Simulation summary

* SrRhNi (space group Imma), on the lattice of CaRhNi: AM05 D(E) averaged from about 0.2 eV below to about 0.2 eV above E_F 0.762 states/eV per atom
* monoclinic Mg2VTaN4 (space group P2/m): MS-PBEl D(E) averaged from about 0.2 eV below to about 0.2 eV above E_F 0.221 states/eV per atom, spin polarization near E_F 62.90 %, highest spin moment of any atom 1.563 μB
* B2 RuAl: rev-vdW-DF2 D(E) averaged from about 0.2 eV below to about 0.2 eV above E_F 0.800 states/eV per atom, Fermi-surface average of v_F 5.540 10⁵ m/s, free-carrier plasma energy averaged over all directions 7.781 eV, product of resistivity and electron mean free path, averaged over directions 5.595 10⁻¹⁶ Ω m²
* tetragonal FeRhNi (space group I4mm): DFT (PBEsol) D(E) averaged from about 0.2 eV below to about 0.2 eV above E_F 1.354 states/eV per atom, Fermi-surface average of v_F 2.948 10⁵ m/s, spin polarization near E_F 11.75 %, Hill shear modulus 100.9 GPa, VRH Young's modulus 261.9 GPa, C11 381.7 GPa
* WRuAl2 (space group Cmcm): hybrid DFT (HSE06) D(E) averaged from about 0.2 eV below to about 0.2 eV above E_F 0.557 states/eV per atom
* tetragonal LaAgSi (space group I41md): r2SCAN+SOC D(E) averaged from about 0.2 eV below to about 0.2 eV above E_F 0.651 states/eV per atom
* rhombohedral LaNiAl4Ge2 (space group R-3m), +2% equibiaxial strain in (0001), other strain components zero: DFT (r2SCAN) D(E) averaged from about 0.2 eV below to about 0.2 eV above E_F 0.211 states/eV per atom, ΔE vs. the undeformed cell 10.36 meV per atom, mean in-plane normal stress in the tension-positive convention 4.091 GPa
* tetragonal LaPtZnAl2 (space group I4mm): AM05+SOC D(E) averaged from about 0.2 eV below to about 0.2 eV above E_F 0.588 states/eV per atom
* Nb2Ta4Mo3 (space group P-3m1), on the lattice of Nb2W4Mo3: TM D(E) averaged from about 0.2 eV below to about 0.2 eV above E_F 0.864 states/eV per atom
* trigonal TiTa2V3C3 (space group P3m1): DFT (r2SCAN) D(E) averaged from about 0.2 eV below to about 0.2 eV above E_F 0.537 states/eV per atom
* rhombohedral Y2GeC (space group R-3m): r2SCAN+SOC D(E) averaged from about 0.2 eV below to about 0.2 eV above E_F 0.236 states/eV per atom, Fermi-surface average of v_F 7.069 10⁵ m/s
* rhombohedral Ge3S2SeTe3 (space group R3): r2SCAN+rVV10 D(E) averaged from about 0.2 eV below to about 0.2 eV above E_F 0.422 states/eV per atom
* tetragonal Co4Zn (space group I4/m), under 12 GPa pressure: DFT (PBEsol) D(E) averaged from about 0.2 eV below to about 0.2 eV above E_F 1.118 states/eV per atom, spin polarization near E_F -63.79 %, highest spin moment of any atom 1.468 μB
* La2ZrScGe2 (space group Immm): DFT (PBEsol) D(E) averaged from about 0.2 eV below to about 0.2 eV above E_F 1.361 states/eV per atom, Hill shear modulus 20.06 GPa, VRH Young's modulus 54.68 GPa, ν_H 0.363, speed of sound (longitudinal, polycrystalline) 3.849 km s⁻¹, v_t (polycrystal) 1.785 km s⁻¹
* tetragonal Ti7Au (space group P4/mmm): DFT (r2SCAN) D(E) averaged from about 0.2 eV below to about 0.2 eV above E_F 1.461 states/eV per atom
* TaCu2Al (space group P4mm): DFT (r2SCAN) D(E) averaged from about 0.2 eV below to about 0.2 eV above E_F 0.369 states/eV per atom, Fermi-surface average of v_F 6.055 10⁵ m/s, free-carrier plasma energy averaged over all directions 5.367 eV, Drude plasma frequency for light polarized in the basal plane 5.495 eV, c-axis unscreened plasma energy 5.102 eV, product of resistivity and electron mean free path, averaged over directions 11.26 10⁻¹⁶ Ω m²